First-principles data

* RhFe$_{8}$Nb$_{3}$ (P3m1): r2SCAN + spin-orbit coupling orbital contribution to the Rh magnetic moment with spins oriented along the c axis 0.078 Bohr magnetons
* CdCl2-type MnCl$_{2}$: r2SCAN + spin-orbit coupling orbital contribution to the Mn magnetic moment with spins oriented along the c axis 0.005 Bohr magnetons, m$_{orb}$(Mn) for M ∥ a 0.004 Bohr magnetons
* MnHg$_{3}$S$_{2}$F$_{6}$ (P-3m1): r2SCAN + spin-orbit coupling orbital contribution to the Mn magnetic moment with spins oriented along the c axis -0.016 Bohr magnetons, m$_{orb}$(Mn) for M ∥ a -0.016 Bohr magnetons
* MnNiPt6 (P4/mmm): r2SCAN + spin-orbit coupling orbital contribution to the Mn magnetic moment with spins oriented along the c axis 0.035 Bohr magnetons, Mn orbital moment for magnetization along the b axis 0.039 Bohr magnetons, Ni orbital moment for magnetization along the b axis 0.039 Bohr magnetons
* RuZnLiNa$_{3}$O$_{6}$ (C2): r2SCAN + spin-orbit coupling Zn orbital moment for magnetization along [−0.62 0 1] 0.004 Bohr magnetons, Ru orbital moment for magnetization along [−0.62 0 1] -0.058 Bohr magnetons, Zn orbital moment for magnetization along [1 0 0.73] 0.001 Bohr magnetons, Ru orbital moment for magnetization along [1 0 0.73] -0.035 Bohr magnetons
* MnSc$_{3}$B$_{7}$ (Cmcm): r2SCAN + spin-orbit coupling m$_{orb}$(Mn) for M ∥ a 0.011 Bohr magnetons
* CrCoP2 (Pmc21): r2SCAN + spin-orbit coupling m$_{orb}$(Cr) for M ∥ a 0.012 Bohr magnetons, Cr orbital moment for magnetization along the b axis 0.003 Bohr magnetons
* ZnIrCoV (F-43m): r2SCAN + spin-orbit coupling orbital contribution to the Co magnetic moment with spins oriented along the c axis 0.043 Bohr magnetons, orbital contribution to the Ir magnetic moment with spins oriented along the c axis 0.028 Bohr magnetons, m$_{orb}$(Co) for M ∥ a 0.035 Bohr magnetons, m$_{orb}$(Ir) for M ∥ a 0.013 Bohr magnetons
* AlPdNiMn (I-4m2): r2SCAN + spin-orbit coupling orbital contribution to the Mn magnetic moment with spins oriented along the c axis 0.017 Bohr magnetons, m$_{orb}$(Mn) for M ∥ a 0.014 Bohr magnetons, m$_{orb}$(Pd) for M ∥ a 0.015 Bohr magnetons
* Cr$_{2}$MnSe$_{6}$ (C2/m): r2SCAN + spin-orbit coupling Mn orbital moment for magnetization along the b axis 0.029 Bohr magnetons, Cr orbital moment for magnetization along the b axis -0.010 Bohr magnetons, Mn orbital moment for magnetization along [0.48 0 1] 0.026 Bohr magnetons, Cr orbital moment for magnetization along [0.48 0 1] -0.006 Bohr magnetons
* PdNi$_{2}$V (I4/mmm): r2SCAN + spin-orbit coupling orbital contribution to the V magnetic moment with spins oriented along the c axis 0.004 Bohr magnetons
* RhNi$_{4}$Mn (C2/m): r2SCAN + spin-orbit coupling Mn orbital moment for magnetization along the b axis 0.013 Bohr magnetons, Rh orbital moment for magnetization along the b axis 0.054 Bohr magnetons, μ$_{orb}$ of Mn (spins ∥ [3 0 −4]) 0.020 Bohr magnetons, μ$_{orb}$ of Rh (spins ∥ [3 0 −4]) 0.033 Bohr magnetons